Simulation summary

## wurtzite gallium nitride, Nᵢ, charge 0, spin 1/2, about Cs symmetry, nucleus: Ga with 4 N at 1.89 to 1.94 Å, 2.63 Å from the atom with the most spin, mean of 2 alike
hybrid DFT (HSE06) results
C_Q(⁶⁹Ga): 24.0 MHz
EFG asymmetry parameter η: 0.35
N↑ − N↓ in the atom's Voronoi cell: 0.031 electrons
PAW-sphere s spin population of the atom: 0.011 electrons
p contribution to the site's PAW-sphere spin magnetisation: 0.029 electrons
d-orbital spin population in the atom's PAW sphere: 0.009 electrons